Simulation summary

NiPt2Zn in P4/mmm / LAK / density of electronic states g(E) within roughly 0.2 eV on either side of the Fermi level 0.501 states/eV per atom / ⟨vF⟩ 5.213 10⁵ m/s / spin polarization near the Fermi level -36.83 % / largest local spin magnetic moment μ_spin 0.966 Bohr magnetons
ordered Hg₀.₂₅Mg₀.₇₅Te in Amm2, no. 38, under uniaxial strain of +1% in the [001] direction / CAM-B3LYP / calculated smallest direct gap 4.271 eV
Mg2V2O7 in C2/m / PBEsol (remark: without LO-TO splitting) / highest Γ-point phonon frequency 909 1/cm
Ga4P3As in P3m1 / r2SCAN / lowest zone-center optical phonon frequency (negative if imaginary) 59.27 1/cm
ZrSiNbN₃ in P3m1, no. 156 / r2SCAN / lowest zone-center optical phonon frequency (negative if imaginary) 146.9 1/cm
ordered Cd₀.₇₅Zn₀.₂₅O in I4/mmm, no. 139 / r2SCAN / density of electronic states g(E) within roughly 0.2 eV on either side of the Fermi level 0.036 states/eV per atom
AuRb₅O₂Te in P4/mmm, no. 123 / PBEsol / elastic constant C33 53.05 GPa / elastic constant C44 6.65 GPa / polycrystalline Poisson's ratio ν (Hill average) 0.302 / vL (polycrystal) 2.855 km/s / aggregate shear-wave velocity VS 1.519 km/s / θD from the mean sound velocity 157.6 K
Y₂H₂SOSe₂ in Pm, no. 6 / LDA / cell volume per atom 17 Å3/atom
CuSiO3 in Pmma, +1% biaxial strain in the (001) plane / RS-DDH (remark: not the ground state) / largest local spin magnetic moment μ_spin 0.780 Bohr magnetons
PdSi₂ in Fm3̄m, no. 225 / r2SCAN / cell volume per atom 16 Å3/atom
TaCu2In in Fm-3m / PBEsol / elastic constant C44 75.34 GPa / polycrystalline Poisson's ratio ν (Hill average) 0.361 / vL (polycrystal) 4.420 km/s / aggregate shear-wave velocity VS 2.062 km/s / θD from the mean sound velocity 280.0 K
GaInSbN in P4/nmm, no. 129 / LDA (remark: doubtful: it includes the strain energy of another functional's geometry) / formation energy 0.3 eV per atom